DFT results

ordered Hf0.5Zr0.5O2 (#7), (F_{O} + Al_{Zr}) complex, polar orthorhombic phase, Hf and Zr in alternate (001) planes, charge +1, spin 1/2, on the O site with 2 Hf and 1 Zr at a mean 2.11 Å, about C1 symmetry, nucleus: Zr with 7 O at 2.08 to 2.26 Å, 3.6 Å from the atom with the most spin / PBEsol on HSE06 geometries (remark: a lower, rearranged state exists; the isotropic part is numerically unsure by about 3 MHz; the isotropic part lacks core polarization) / isotropic component of the ⁹¹Zr hyperfine tensor: 5.82 MHz
monoclinic zirconia (#14), (N_{O} + Cl_{O}) complex, charge +3, spin 1/2, on the O site with 3 Zr at a mean 2.09 Å and the O site with 3 Zr at a mean 2.09 Å, about C1 symmetry, nucleus: Zr with 7 O at 2.03 to 2.28 Å, 3.1 Å from the atom with the most spin / PBEsol on HSE06 geometries (remark: the isotropic part is numerically unsure by about 3 MHz; the isotropic part lacks core polarization) / isotropic component of the ⁹¹Zr hyperfine tensor: -21.9 MHz